DFT results

Q: What does PET-MAD-S 1.6+D3(BJ) (machine-learned potential) give for MgZn4Se2Te3 [R3m] (remark: without LO-TO splitting)?
A: The top optical phonon is 302 cm⁻¹.

Task: estimate the GGA-PBEsol result for rhombohedral ordered GeS0.2Se0.4Te0.4 [R3m, no. 160] (biaxially strained by -1% in the (0001) plane) (remark: without LO-TO splitting).
Answer: top optical phonon 232 cm⁻¹

Q: What does HSE12 give for MgSc3O [Pm-3m] (+1.5% shear strain between [110] and [001]) (remark: without LO-TO splitting)?
A: The top optical phonon is 412 cm⁻¹.

Task: estimate the GGA-PBEsol result for orthorhombic MgGaNO [Pca21, no. 29] (remark: without LO-TO splitting).
Answer: top optical phonon 689 cm⁻¹